DFT results

1. Cu2Ni7 (No. 189), (10-10)-oriented surface, slab thickness = 11.7 Å: EAM (force field) surface energy σ 2.81 J/m²
2. AlZnAgSc (No. 216), (110)-oriented surface, slab thickness = 6.8 Å: r²SCAN surface energy σ 1.26 J/m²
3. Nb2MoNi (P4/mmm), (110) surface, 9.1 Å film: r2SCAN+rVV10 surface energy σ 2.66 J/m²
4. AuPtMg2Ba (No. 107), (100)-oriented surface, slab thickness = 4.4 Å: GGA-PBEsol surface energy σ 0.85 J/m²
5. Zn4Au3Rh2 (No. 164), (0001)-oriented surface, slab thickness = 8.2 Å: r2SCAN+SOC (remark: doubtful: it includes the strain energy of another functional's geometry) surface energy σ 1.18 J/m²
6. Zn3Rh4Mg (No. 166), (11-20)-oriented surface, slab thickness = 6.4 Å: GGA-PBEsol surface energy σ 1.93 J/m²
7. SnLa2Se5 (No. 55), (100)-oriented surface, slab thickness = 12.1 Å: r2SCAN+SOC (remark: doubtful: it includes the strain energy of another functional's geometry) surface energy σ 0.37 J/m²
8. Mg2Rh6C (Fm-3m), (111) surface, 4.5 Å film: HSE (remark: doubtful: it includes the strain energy of another functional's geometry) surface energy σ 2.04 J/m²
9. MoHfO4 (No. 141), (110)-oriented surface, slab thickness = 3.5 Å: HSE surface energy σ 1.09 J/m²
10. Ni3Ti5 (No. 123), (110)-oriented surface, slab thickness = 6.3 Å: GGA-PBEsol surface energy σ 2.09 J/m²
11. Au2Mg4Ca (No. 136), (001)-oriented surface, slab thickness = 11.1 Å: HSE (remark: doubtful: it includes the strain energy of another functional's geometry) surface energy σ 0.88 J/m²
12. Ag3Pt (No. 12), (010)-oriented surface, slab thickness = 5.7 Å: r²SCAN surface energy σ 1.29 J/m²
13. tetragonal zircon VBiO4 (No. 141), (100)-oriented surface, slab thickness = 11.0 Å: HSE surface energy σ 0.29 J/m²
14. PdAs2O6 (No. 162), (11-20)-oriented surface, slab thickness = 9.8 Å: MACE-MPA-0 (machine-learned potential) (remark: doubtful: the cells may differ in a second way, such as a distortion that only some of them made, so their differences needn't come from the stated change) surface energy σ 0.78 J/m²
15. AlCuFeTi (No. 216), (110)-oriented surface, slab thickness = 4.1 Å: HSE (remark: doubtful: it includes the strain energy of another functional's geometry) surface energy σ 2.09 J/m²
16. CuZnGaSe3 (Cm), (010) surface, 4.0 Å film: HSE surface energy σ 0.26 J/m²
17. CaPtAl2 (R3m), (11-20) surface, 4.3 Å film: r²SCAN surface energy σ 1.19 J/m²
18. PdHfSi2 (No. 26), (010)-oriented surface, slab thickness = 20.9 Å: PET-OMAD-S (machine-learned potential) surface energy σ 2.58 J/m²
19. NiCo2Y3 (No. 123), (110)-oriented surface, slab thickness = 9.4 Å: PET-OMat-S (machine-learned potential) surface energy σ 1.13 J/m²
20. GaZn2Au (No. 123), (110)-oriented surface, slab thickness = 7.4 Å: PET-MAD-S 1.6 (machine-learned potential) surface energy σ 0.47 J/m²
21. AlScO3 (No. 11), (010)-oriented surface, slab thickness = 9.7 Å: r²SCAN surface energy σ 1.66 J/m²
22. Lu2TiO5 (Cmcm), (001) surface, 10.3 Å film: HSE surface energy σ 1.42 J/m²
23. FeSr2BaO5 (No. 71), (010)-oriented surface, slab thickness = 8.8 Å: GGA-PBEsol surface energy σ 1.35 J/m²
24. AlAg (No. 59), (001)-oriented surface, slab thickness = 4.7 Å: GGA-PBEsol surface energy σ 1.41 J/m²
25. Ti3B3N (No. 63), (001)-oriented surface, slab thickness = 6.0 Å: HISS (remark: doubtful: it includes the strain energy of another functional's geometry) surface energy σ 3.65 J/m²
26. IrTe5 (C2/m), (010) surface, 6.1 Å film: MS1 (remark: doubtful: it includes the strain energy of another functional's geometry) surface energy σ 0.50 J/m²
27. TlAgO2 (No. 166), (11-20)-oriented surface, slab thickness = 5.1 Å: GGA-PBEsol surface energy σ 0.59 J/m²
28. Ta2Mo3 (P4/mmm), (110) surface, 9.0 Å film: EAM (force field) surface energy σ 2.15 J/m²
29. CaMg3Zn (P21/m), (001) surface, 7.8 Å film: PET-MAD-S 1.6 (machine-learned potential) surface energy σ 0.70 J/m²
30. Ni5Si (No. 59), (001)-oriented surface, slab thickness = 9.8 Å: r2SCAN+rVV10 surface energy σ 2.87 J/m²
31. Nb2Se (No. 12), (100)-oriented surface, slab thickness = 6.9 Å: MS0 (remark: doubtful: it includes the strain energy of another functional's geometry) surface energy σ 1.00 J/m²
32. Mo3Nb (No. 225), (110)-oriented surface, slab thickness = 11.2 Å: HSE12s (remark: doubtful: it includes the strain energy of another functional's geometry) surface energy σ 3.20 J/m²